According to RPBE ΔSCF on r²SCAN+rVV10 geometries, an S atom (in OS; bonded to O, and to Co and Si of the surface) of reacted SOCl2 (split into OS (on Co and Si) and 2 × Cl (on Co and Si)) on bare CoSi2(111), ending in a Si-Co-Si trilayer (coverage 0.91 per nm²) (remark: not checked against measurements; other products may be lower) has a core-level S 2p3/2 binding-energy shift (relative to S bonded to O and 2 Cl in gaseous SOCl2, after adding the adsorbate-free surface's work function) of -6.02 eV.
According to r²SCAN ΔSCF, a Ga atom (neighbours O at 1.85, 1.86 and 1.87 Å; H at 1.63 Å; nearest metal In at 3.02 Å; 1.63 Å from the defect) at an O vacancy holding one H (charge +1; as H on metal; the missing O was bonded to 1 In, 1 Ga and 1 Zn; nearest metals Zn at 1.8 Å, Ga at 2.0 Å, In at 2.7 Å, Zn at 3.3 Å and Zn at 3.4 Å) in In-Ga-Zn oxide (amorphous, 5:1:6 metal atomic ratio) (remark: not checked against measurements; a learned potential made the glass; without the cell's charged background, about 0.2 eV higher per unit of positive charge) has a core-level Ga 2p binding-energy shift (relative to its element's mean in the defect-free film) of 0.15 eV.
According to PBEsol on r²SCAN+rVV10 geometries, Hf-substituted perovskite SrTiO3 (1 Hf on Ti sites per 4 formula units) ((001) epilayer with +2% biaxial strain, sp. gr. P1, pseudocubic a ≤ b) (remark: not checked against measurements; for one orientation of the dopants) has a mean Born effective charge of Ti along a of 5.91 e, a mean Born effective charge of Ti along b of 5.91 e, a mean Born effective charge of Ti along c of 6.65 e, a mean Born effective charge of O along a of -2.86 e, a mean Born effective charge of O along b of -2.87 e and a mean Born effective charge of O along c of -3.03 e.
According to rev-vdW-DF2, Br adlayer on the Si-terminated t-MoSi2(112) surface (supercell area of 1.24 nm²) (remark: the surface itself rearranges; may be far too high, as forms that rebuild the surface were set aside) has a work function (10.5 per nm²) of 5.25 eV and a mean Bader charge per adsorbate (10.5 per nm²) of -0.54 e.
According to ωB97X-D3(BJ), gaseous SiF2(OH) (name: difluoro(hydroxo)silicon) has a Si-F distance (center to ligand) of 1.590 Å, a Si-O distance of 1.632 Å, a F-Si-F angle of 107 degrees, a smallest F-Si-O angle of 106 degrees and a largest F-Si-O angle of 111 degrees.
According to r²SCAN+rVV10 + transition-state theory with a kT/h prefactor, a threefold-coordinated N with a dangling bond (bonded to three Ga) near the Al2SiO5/GaN(0001) interface (1.0 Å into the GaN from interface 2, the N face, (000-1), of GaN against Al2SiO5, total charge 0, reaction: N• + H2 → N-H + H) (remark: one path at one site in one model; not checked against measurements) has a log10 of the zero-point-corrected forward rate per second (at 125 °C) of 10.9, a log10 of the zero-point-corrected forward rate per second (at 400 °C) of 12.0, a log10 of the zero-point-corrected reverse rate per second (at 125 °C) of 6.2 and a log10 of the zero-point-corrected reverse rate per second (at 400 °C) of 9.2.
According to transition-state theory on optB88-vdW//r²SCAN+rVV10, the reaction O-H* + Ru(tmm)(CO)3 → O-Ru(CO)3(tmm·H)* (Ru(tmm)(CO)3 = tricarbonyl(trimethylenemethane)ruthenium) at a full inhibitor layer of butylphosphonic acid (bound by BuPO3H2 + OH* → PC4H10O3* + H2O; 5.6 per nm²), less one molecule per cell, on Cu native-oxide surrogate, Cu2O(100) with 5.6 bridging OH per square nanometer (at a gas pressure of 10 Pa, in a 1.43 nm² simulation cell) (remark: not checked against measurements; from a constrained structure, not a true saddle; the final products' energy is unknown; the reference layer relaxed to a lower form; with estimated vibrations) has a log10 of the net rate per site in s⁻¹, ignoring competing reactions (150 °C) of -55.8, a log10 of the net rate per site in s⁻¹, ignoring competing reactions (250 °C) of -45.3 and a log10 of the net rate per site in s⁻¹, ignoring competing reactions (350 °C) of -38.1.
At the r²SCAN-D4//PBE0-D3(BJ) level, the gas-phase reaction Cu(hfac)(N2) → Cu(hfac) + N2 (hfac: hexafluoroacetylacetonato) (remark: this method missed its lab check) shows a bond dissociation enthalpy at 298 K of 118.1 kJ/mol.
According to ωB97M-V without VV10//ωB97X-D3(BJ), gaseous FeI2(CO)2 (name: dicarbonyldiiodoiron) (remark: not checked against measurements; a ground state's spin is unsure) has a mean static electronic polarizability of 19.9 Å³.
At the optB88-vdW//r²SCAN+rVV10 level, the reaction O-H* + Hf(NMe2)4 → O-Hf(NMe2)3* + HNMe2 (Hf(NMe2)4 = tetrakis(dimethylamido)hafnium) at a full inhibitor layer of acetic acid (bound by AcOH + OH* → C2H3O2* + H2O; 3.4 per nm²), less one molecule per cell, on a-SiO2 with a surface OH coverage of 4.1 per nm² (surface cell area 1.45 nm²) (remark: not checked against measurements; from a constrained structure, not a true saddle; one patch of a glass that a learned potential made; the slab has a lower form) shows a transition-state energy (relative to the separated reactants) of -1.16 eV and an activation barrier (from the adsorbed state) of 0.01 eV.
According to LDA on r²SCAN+rVV10 geometries, the 180° domain wall on the (11-20) plane in wurtzite BeO (inversion domain boundary of armchair type, -2% equibiaxial strain ⊥ c) (remark: not checked against measurements) has a wall energy of 315.3 mJ/m² and a barrier for the whole wall to move one step of 352.2 mJ/m².
According to scalar-relativistic r²SCAN, a free pair of neutral yttrium and zirconium atoms (lowest electronic state found, classical scattering, repulsive part of the potential, Zr projectile on a stationary Y target, lab-frame energy) (remark: not checked against measurements) has a nuclear stopping cross section (at 203 eV) of 495 eV Å², a nuclear stopping cross section (at 608 eV) of 942 eV Å², a nuclear stopping cross section (at 2026 eV) of 1680 eV Å² and a nuclear stopping cross section (at 6078 eV) of 2610 eV Å².
At the r²SCAN+rVV10 level, AlCl3 on O-terminated TiN(111), with 1 ML O in the next-layer N sites and 1/3 of the O atoms capped by H (molecular adsorbate, areal density 1.08 nm⁻²) (remark: not checked against measurements; an idealized termination) shows an adsorption energy (against half a free Al2Cl6 molecule) of -1.82 eV.
At the r²SCAN ΔSCF on r²SCAN+rVV10 geometries level, a surface Ru atom (bonded to H and 9 Ru, and to Si of the adsorbate; 1.1 Å below the adsorbate-free surface's top heavy atom) beside reacted SiH2I2 (split into HISi (on O and Ru), H (on Ru) and I (on Ru)) on 0.25 ML O(hcp)/Ru(0001)-(2×2) (coverage 0.99 × 10¹⁴ cm⁻²) (remark: its lab check passed, but had no case like this; other products may be lower) shows a core-level Ru 3d5/2 binding energy (from the Fermi level, calibrated to one measured line) of 279.72 eV, a core-level Ru 3d5/2 binding-energy shift (relative to the substrate's own line) of -0.28 eV, an initial-state part of the Ru 3d5/2 shift (relative to the substrate's own line) of -0.33 eV and a final-state (screening) part of the Ru 3d5/2 shift (relative to the substrate's own line) of 0.05 eV.
At the LAK on r²SCAN geometries level, a metal with a share of the trapped electrons at an O vacancy holding one H (charge -1; with two electrons trapped on metals) in underdense amorphous InGaZnO4 of density 4.75 g/cm³ (remark: such values missed their lab check; a learned potential made the glass; some sites may ionize in a larger cell; most sites are probably less stable than at charge +1) shows a size of the quadrupole coupling C_Q of ⁶⁷Zn (mean over 4 sites where that is Zn) of 27.1 MHz, a size of the quadrupole coupling C_Q of ⁶⁷Zn (lowest of 4 sites where that is Zn) of 12.2 MHz, a size of the quadrupole coupling C_Q of ⁶⁷Zn (highest of 4 sites where that is Zn) of 47.6 MHz and a scatter (1σ) of the size of the quadrupole coupling C_Q of ⁶⁷Zn (over 4 sites where that is Zn) of 17.1 MHz.
At the scalar-relativistic r²SCAN level, an isolated pair of neutral Cl and Fe atoms (lowest electronic state found) shows a highest occupied orbital energy (1.1 Å apart) of -5.12 eV, a highest occupied orbital energy (1.2 Å apart) of -5.29 eV, a highest occupied orbital energy (1.3 Å apart) of -5.14 eV, a highest occupied orbital energy (1.4 Å apart) of -4.79 eV, a highest occupied orbital energy (1.5 Å apart) of -4.58 eV and a highest occupied orbital energy (1.6 Å apart) of -4.46 eV.
According to r²SCAN+rVV10//rev-vdW-DF2, the reaction Si2H6* → 2 SiH3* on Mo(110) precovered with 3.6 Br per nm² (1.12 nm² cell) (remark: not checked against measurements; it may split as it lands; an adsorbed state may be short-lived) has a reaction energy (each species adsorbed separately) of -2.54 eV.
At the B3LYP-D4/C-PCM level, OH⁻ attack on a ZrF3-OZr(OH)3 cluster representing ZrO2 with Zr–O bond rupture in aqueous medium (hydrolysis reaction, 3 additional explicit waters, etchant concentration 1 mol/L) (remark: this method missed its lab check; the metal has fewer neighbors than in many solids, so may react far more easily than its film; the metal may hold too few waters; ωB97M-V's barriers on metals are below measured ones; forms with a further bridge, which can be much lower, were left out) shows a Gibbs energy rise at 25 °C (between the two points that set ωB97M-V's barrier) of 58.9 kJ/mol.
At the RPBE + dilute-defect thermodynamics level, an Al vacancy (V_{Al}) in Ni5Al3 (space group Cmmm, orthorhombic) (D_2h site of multiplicity 2, lattice parameter a smaller than b) (remark: the same calculation in r2SCAN missed its lab check on diffusion in compounds) shows an effective (Arrhenius) formation energy at 300 °C (stoichiometric crystal) of 1.33 eV, an effective (Arrhenius) formation energy at 300 °C (0.2 at.% excess Al) of 1.59 eV and an effective (Arrhenius) formation energy at 300 °C (0.2 at.% excess Ni) of 1.07 eV.
At the scalar-relativistic r²SCAN level, a free pair of neutral germanium and arsenic atoms (lowest-energy electronic state found) shows an energy of the next electron configuration found above the lowest (0.25 Å apart) of 0.49 eV, an energy of the next electron configuration found above the lowest (0.45 Å apart) of 0.91 eV, an energy of the next electron configuration found above the lowest (0.5 Å apart) of 0.28 eV, an energy of the next electron configuration found above the lowest (0.6 Å apart) of 0.23 eV and an energy of the next electron configuration found above the lowest (2 Å apart) of 0.29 eV.
According to rev-vdW-DF2, PF3/Rh(211) (remark: this method missed its lab check on binding energies) has a harmonic free energy of adsorption at 10 Pa (200 °C) of -0.59 eV, a harmonic free energy of adsorption at 10 Pa (300 °C) of -0.34 eV and a harmonic free energy of adsorption at 10 Pa (400 °C) of -0.10 eV.
At the r²SCAN+rVV10 level, an O atom (in ClMoO2; bonded to Mo, and to In of the surface; one of 2 alike) of the adsorbed product of the step MoO2Cl2 → MoO2Cl* + Cl* on InP(110) (clean surface) (coverage 0.68 × 10¹⁴ cm⁻²) (remark: the product may have lower forms) shows a bond length O-Mo of 1.72 Å, a bond length O-In (to the surface) of 2.39 Å and a height above the adsorbate-free surface's top heavy atom of 0.9 Å.
At the r²SCAN level, a Zn atom (bonded to 5 O at 1.92 to 2.32 Å) in amorphous In-Ga-Zn oxide (In:Ga:Zn = 1:2:1) (defect-free, quenched sample 2) (remark: such values missed their lab check; a learned potential made the glass) shows a quadrupole coupling C_Q of ⁶⁷Zn of 28.4 MHz and a field-gradient asymmetry η of 0.71.
According to B2GP-PLYP-D3(BJ)//ωB97X-D3(BJ), gaseous OsI (name: osmium monoiodide) has an electronic energy of the sextet relative to the quartet of 0.15 eV.